First-principles data

[r²SCAN+rVV10] Fm-3m NbC(100) on P42/mnm MgF2(100): shortest interatomic distance across the interface = 2.28 Å, dipole potential step across the interface = -0.50 eV
[r²SCAN+rVV10] hexagonal MoSe₂(0001) with a monoclinic Nb₂O₅(100) overlayer: work of separation W_sep = 0.41 J m⁻², shortest interatomic distance across the interface = 3.03 Å, dipole potential step across the interface = 0.29 eV
[r2SCAN meta-GGA] amorphous-SiO₂/mostly crystalline HfO₂ interface with an oxide layer of W at a dose of 10.9×10¹⁴ cations per cm² (remark: a learned potential made the glass; this method failed its lab check): E_form per cation w.r.t. crystalline oxide = 0.324 eV
[r²SCAN+rVV10] monoclinic As₂Te₃(100) with a hexagonal CdS(101̄0) overlayer: work of separation W_sep = 0.25 J m⁻², shortest interatomic distance across the interface = 3.09 Å, dipole potential step across the interface = 0.69 eV
[r²SCAN+rVV10] cubic Gd₂O₃(110) with a MAX-phase Ti₂AlN(0001) overlayer (remark: this method failed a lab check: work of separation): work of separation W_sep = 1.85 J m⁻²
[r²SCAN+rVV10] α-CdP₂(100) with an orthorhombic Sb₂Se₃(100) overlayer: work of separation W_sep = 0.33 J m⁻², shortest interatomic distance across the interface = 2.71 Å, dipole potential step across the interface = -0.10 eV
[r²SCAN+rVV10] orthorhombic Sc₂Se₃(001) with a monoclinic Cu₂SnS₃(010) overlayer: work of separation W_sep = 1.17 J m⁻², shortest interatomic distance across the interface = 2.58 Å, dipole potential step across the interface = 0.50 eV
[r²SCAN+rVV10 with HSE06 band edges] trigonal Ge₂Sb₂Te₅(0001) covered by trigonal La₂O₂S(0001): VBM of La₂O₂S relative to Ge₂Sb₂Te₅ = -0.96 eV, CBM of La₂O₂S relative to Ge₂Sb₂Te₅ = 2.79 eV
[a dielectric-dependent hybrid + spin-orbit coupling] PbSn0.25Ti0.75O3/Ba0.5Pb0.5TiO3 on SrTiO3(001) (remark: this method failed a lab check: barrier for electrons): CBM of Ba₀.₅Pb₀.₅TiO₃ relative to PbSn₀.₂₅Ti₀.₇₅O₃ = -0.077 eV
[r²SCAN+rVV10] orthorhombic SrCO₃(101) with a tetragonal MoSi₂(001) overlayer: shortest interatomic distance across the interface = 1.81 Å, dipole potential step across the interface = 1.55 eV
[r²SCAN+rVV10] cubic ZnSe(110) with an orthorhombic TlI(001) overlayer: work of separation W_sep = 0.38 J m⁻², shortest interatomic distance across the interface = 2.72 Å, dipole potential step across the interface = -0.95 eV
[HSE06 + spin-orbit coupling] In₀.₉₃₇₅Ga₀.₀₆₂₅P/In₀.₈₁₂₅Al₀.₁₈₇₅P interface grown on InP(001): CBM of In₀.₈₁₂₅Al₀.₁₈₇₅P relative to In₀.₉₃₇₅Ga₀.₀₆₂₅P = 0.251 eV, VBM of In₀.₉₃₇₅Ga₀.₀₆₂₅P relative to In₀.₈₁₂₅Al₀.₁₈₇₅P = 0.059 eV, calculated energy gap of In₀.₉₃₇₅Ga₀.₀₆₂₅P = 1.365 eV, calculated energy gap of In₀.₈₁₂₅Al₀.₁₈₇₅P = 1.676 eV